Simulation summary

The (0001) surface of WCrB6 (R3m) was studied in r2SCAN, where its surface energy σ equals 3.57 J m⁻².
Within r2SCAN, the CsPt2P2(111) surface (C2/m, no. 12) is found to have a surface energy σ of 0.36 J m⁻².